DFT results

formula & system & theory & remark & result \\
\hline
H-covered Si(001)-2×1 & reaction GaCH3(g) + H* → GaH(CH3)* (insertion in a surface bond) at a surface Si atom, 2.36 nm² cell & r2SCAN+rVV10 & not checked against measurements & activation barrier (from the adsorbed state) 0.74 eV; transition-state energy (relative to the separated reactants) 0.06 eV; reverse barrier 1.38 eV \\
4H-SiC(0001) slab with every top-layer silicon atom terminated by one OH group & reaction O-H* + MoOCl4 → O-MoCl4(OH)*, A = 0.98 nm² per cell & optB88-vdW//r2SCAN+rVV10 & r2SCAN+rVV10 missed its lab check on barriers; a lower path may exist; an electron probably moves on adsorption; on the hexagonally stacked one of this polytype's two terraces & activation barrier (from the adsorbed state) 1.34 eV \\
a-SiO2 with Si-CH3 species at an areal density of 4.1 nm⁻² & etch step (*O)3Si(CH3) + HF(g) → (*O)2SiF(CH3) + *OH (HF breaking the Si-O back bond), at the silicon atom originally bound to oxygen at 1.61, 1.64 and 1.66 Å and to carbon at 1.84 Å, with the 1.66 Å bond being cleaved, 1.45 nm² slab model & RPBE//r2SCAN+rVV10 & r2SCAN+rVV10 missed its lab check on barriers; may include the release of crowding strain; one patch of a glass that a learned potential made; one site of one small amorphous model & activation barrier (from the adsorbed state) 1.36 eV; transition-state energy (relative to the separated reactants) 1.14 eV; reverse barrier 2.84 eV \\
bare amorphous HfO2 & etch step CF3I(g) → CF3 (on 1 Hf and 1 O) + I (on 1 Hf) (CF3I breaking its C-I bond), 1.19 nm² cell & HSE06-D3(BJ)//r2SCAN+rVV10 & not checked against measurements; one patch of a glass that a learned potential made & activation barrier (from the adsorbed state) 2.00 eV; transition-state energy (relative to the separated reactants) 1.01 eV; reverse barrier 3.36 eV \\
otherwise H-covered Ge(001)-2×1, strained by −1.5% in its plane & reaction Cl* + H* → HCl(g) (recombinative desorption) with one atom from each of two neighbouring top atoms that aren't dimerised (GeH-Cl and GeH-H), 2.48 nm² cell & HSE06-D3(BJ)//r2SCAN+rVV10 with a ωB97M-V cluster correction & r2SCAN+rVV10 missed its lab check on barriers; a lower path may exist & activation barrier 2.26 eV; reverse barrier (from the adsorbed products) 1.83 eV \\
Si0.5Ge0.5(100), with OH on each dimer's Si and H on its Ge, on alternate sides of the row & etch step (*Ge)(*GeH)(*Si)Si(OH) + H2O(g) + H2O(g) → (*GeH)(*Si)Si(OH)2 + *GeH + H2O(g) (H2O breaking the Si-Ge back bond, with a second H2O as the proton's relay), at the Si that starts bonded to O at 1.66, Si at 2.36, Ge at 2.39 and Ge at 2.47 Å, whose 2.39 Å bond breaks, 1.22 nm² cell & HSE06-D3(BJ)//r2SCAN+rVV10 with a ωB97M-V cluster correction & r2SCAN+rVV10 missed its lab check on barriers; a higher saddle may lie on the way; a lower path may exist; one random arrangement of the alloy & activation barrier (from the adsorbed state) 1.91 eV; transition-state energy (relative to the separated reactants) 0.67 eV; reverse barrier (from the adsorbed products) 1.63 eV \\
diamond(111), with one H on each top C atom & etch step (*C)3CH + H2O(g) → (*C)3C(OH) + H2(g) (H2O replacing H), surface area of 0.88 nm² per cell & HSE06-D3(BJ)//r2SCAN+rVV10 & r2SCAN+rVV10 missed its lab check on barriers & activation barrier (from the adsorbed state) 4.45 eV; transition-state energy (relative to the separated reactants) 4.34 eV; reverse barrier (from the adsorbed products) 3.44 eV; overall barrier (largest rise from any state to a later one, desorption included) 4.45 eV \\
bare Cu(111) & etch step HCl(g) → Cl (on 3 Cu) + H (on 3 Cu) (HCl breaking its H-Cl bond), 0.88 nm² cell & rev-vdW-DF2//r2SCAN+rVV10 & not checked against measurements & activation barrier (from the adsorbed state) 0.23 eV; transition-state energy (relative to the separated reactants) 0.06 eV; reverse barrier 1.28 eV; overall barrier (largest rise from any state to a later one) 0.23 eV \\
fluorinated α-Al2O3(0001), with 10.2 F per nm² & ligand transfer F* + Si(CH3)4 → CH3* + SiF(CH3)3, which hands CH3 to a top Al atom (originally bonded to 2 O and 2 F), 1.37 nm² cell & r2SCAN+rVV10 & this method missed its lab check on barriers; a higher saddle may lie on the way; the starting site has a lower form & activation barrier (from the adsorbed state) 1.03 eV; transition-state energy (relative to the separated reactants) 0.68 eV; reverse barrier (from the adsorbed products) 1.44 eV; overall barrier (largest rise from any state to a later one, desorption included) 1.03 eV \\
clean W(110) surface & reaction ethanedithiol → S* + C2H4* + S* + H* + H* (in which further bonds part too; ethanedithiol = 1,2-ethanedithiol), A = 1.13 nm² per cell & rev-vdW-DF2//r2SCAN+rVV10 & r2SCAN+rVV10 missed its lab check on barriers; other bonds change too; the saddle covers only part of the step; the saddle may be that of another motion & activation barrier (from the adsorbed state) 0.28 eV; transition-state energy (relative to the separated reactants) -2.45 eV \\
bare IrO2(110) & etch step CHF3(g) → CHF (on 1 O) + 2 F (each on 1 Ir) (CHF3 breaking its C-F bond), 1.20 nm² cell & RPBE//r2SCAN+rVV10 & not checked against measurements; a lower path may exist; a structure isn't fully relaxed & activation barrier (from the adsorbed state) 1.05 eV; transition-state energy (relative to the separated reactants) 1.25 eV; overall barrier (largest rise from any state to a later one) 1.25 eV \\
β-Si3N4(0001) with 6.0 × 10¹⁴ cm⁻² OH and 6.0 × 10¹⁴ cm⁻² NH & reaction O-H* + RuO4 → O-RuO3(OH)*, A = 1.50 nm² per cell & HSE06-D3(BJ)//r2SCAN+rVV10 & r2SCAN+rVV10 missed its lab check on barriers; its electronic state is in doubt; the slab has a lower form & activation barrier (from the adsorbed state) 1.55 eV; transition-state energy (relative to the separated reactants) 1.06 eV \\
α-AlF3 (01-12) surface with one additional AlF3 unit on it & ligand transfer F* + SiHCl(CH3)2 → Cl* + SiHF(CH3)2, which hands Cl to the added Al atom (originally bonded to 5 F), surface area of 1.92 nm² per cell & rev-vdW-DF2//r2SCAN+rVV10 & r2SCAN+rVV10 missed its lab check on barriers & activation barrier (from the adsorbed state) 1.23 eV; transition-state energy (relative to the separated reactants) 0.28 eV; reverse barrier (from the adsorbed products) 0.32 eV \\
otherwise uncovered (10-10) surface of GaN & reaction CH3* + H* → CH4(g) (recombinative desorption) at two bonded surface atoms (Ga-CH3 and N-H), A = 1.32 nm² per surface cell & RPBE//r2SCAN+rVV10 & r2SCAN+rVV10 missed its lab check on barriers & activation barrier 2.36 eV; reverse barrier (from the adsorbed products) 1.14 eV \\
model native oxide of Mo: a-MoO3, 4.1 OH nm⁻² & reaction Ru(tmm)(CO)3 → Ru(tmm)(CO)2* + CO (Ru(tmm)(CO)3 = tricarbonyl(trimethylenemethane)ruthenium), A = 1.46 nm² per cell & rev-vdW-DF2//r2SCAN+rVV10 & r2SCAN+rVV10 missed its lab check on barriers; a lower path may exist; its electronic state is in doubt; may be too low, as electrons probably enter the slab's coarsely sampled conduction band; one patch of a glass that a learned potential made & activation barrier (from the adsorbed state) 1.87 eV; transition-state energy (relative to the separated reactants) 1.21 eV \\
pristine TiN(100) & reaction PhNMe2 → C8H10N* + H* (by C-H scission, on the surface's metal atoms; PhNMe2 = N,N-dimethylaniline), A = 1.16 nm² per cell & RPBE//r2SCAN+rVV10 & r2SCAN+rVV10 missed its lab check on barriers & activation barrier (from the adsorbed state) 1.61 eV; transition-state energy (relative to the separated reactants) 2.19 eV \\
amorphous InGaZnO4 with a surface OH concentration of 6.9 per nm² & reaction O-H* + O-AlMe2* → (O)2AlMe* + CH4 (later ligand exchange; following O-H* + AlMe3 → O-AlMe2* + CH4; the grafted Al is bonded to one O and one OH of the surface), A = 1.16 nm² per surface cell & RPBE//r2SCAN+rVV10 & r2SCAN+rVV10 missed its lab check on barriers; one patch of a glass that a learned potential made & activation barrier 1.35 eV; reverse barrier (from the adsorbed products) 1.90 eV \\
clean InAs(110) surface & reaction Al (adatom) + In (top layer) → Al (top layer) + In (adatom) (an adatom's exchange into the top layer), A = 1.57 nm² per surface cell & rev-vdW-DF2//r2SCAN+rVV10 & not checked against measurements; its electronic state is in doubt & activation barrier 0.59 eV; reverse barrier 1.41 eV \\
AlN(0001) with every outermost Al atom capped, 75% by NH2 and 25% by NH3 & reaction N-H* + Ru(PhEt)(Et-chd) → N-Ru(Et-chd)(PhEt·H)* (Ru(PhEt)(Et-chd) = (1-ethyl-1,4-cyclohexadiene)(ethylbenzene)ruthenium), A = 1.00 nm² per cell & HSE06-D3(BJ)//r2SCAN+rVV10 & r2SCAN+rVV10 missed its lab check on barriers; a lower path may exist; crowded by its periodic images; the polar slab has an unscreened field & activation barrier (from the adsorbed state) 3.21 eV; transition-state energy (relative to the separated reactants) 2.26 eV \\
Mo(110) + 3.6 F nm⁻² (terrace) & etch step *MoF + *F → MoF2(g) (the Mo is an adatom, and takes F from the terrace), surface area of 1.12 nm² per cell & RPBE//r2SCAN+rVV10 & not checked against measurements; a higher saddle may lie on the way & activation barrier 0.85 eV; reverse barrier (from the adsorbed products) 0.56 eV \\
amorphous TiO2 with 4.1 OH per nm² & reaction C6H6N* + H2O → aniline + OH* at a full inhibitor layer of aniline (bound by aniline + OH* → C6H6N* + H2O; 2.7 per nm²), 1.46 nm² cell & HSE06-D3(BJ)//r2SCAN+rVV10 & r2SCAN+rVV10 missed its lab check on layers' densities and losses; a lower path may exist; one patch of a glass that a learned potential made & activation barrier (from the adsorbed state) 0.55 eV; transition-state energy (relative to the separated reactants) -0.07 eV \\
H-passivated Si0.75Ge0.25(001)-(2×1) strained to the Si lattice constant (−1.0%) & reaction SiCl2(g) + H* → SiHCl2* (insertion in a surface bond) at a surface Si atom, A = 2.36 nm² per surface cell & ωB97M-V//r2SCAN+rVV10 & not checked against measurements; one random arrangement of the alloy & activation barrier (from the adsorbed state) 0.84 eV; transition-state energy (relative to the separated reactants) 0.28 eV; reverse barrier 2.07 eV; overall barrier (largest rise from any state to a later one) 0.84 eV \\
Nb(110) with 0.8 F per nm² on its terrace & etch step *NbF3 + *F → NbF4(g) (the Nb is an adatom, and takes F from the terrace), 1.23 nm² cell & r2SCAN+rVV10 & not checked against measurements; a higher saddle may lie on the way & activation barrier 0.63 eV; reverse barrier (from the adsorbed products) 0.04 eV \\